First-principles data

Q: What does HSE06-D3(BJ)//r2SCAN+rVV10 give for the reaction N-H* + HfCp2Cl2 → N-Hf(C5H5)Cl2* + CpH (with that N pulled off the surface, so that the unit has no bond to the surface; HfCp2Cl2 = dichlorobis(cyclopentadienyl)hafnium) on AlN(0001) with 3/4 ML NH₂ and 1/4 ML NH₃ on the top-layer Al atoms (supercell area of 1.00 nm²) (remark: r2SCAN+rVV10 missed its lab check on barriers; a higher saddle may lie on the way; a lower path may exist; the polar slab has an unscreened field)?
A: The activation barrier from the adsorbed state is 3.17 eV and the transition-state level, with the zero of energy at the separated reactants is 2.35 eV.

Q: What does ωB97X-D3(BJ) give for SnCl₄ + SiH₂Cl₂ → Sn(SiHCl₂)Cl₃ + HCl (silylation, gas phase)?
A: The reacting Sn-Cl bond length in reactant 1 is 2.28 Å, the Mayer bond order of the first reactant's reacting tin–chlorine bond is 1.04, the q_Hirshfeld(Sn) in the first reactant is 0.56 e, the separation between the H and Si atoms of the second reactant's reacting bond is 1.47 Å and the Mayer bond order (MBO) of the reactive H–Si bond in the second reactant is 0.94.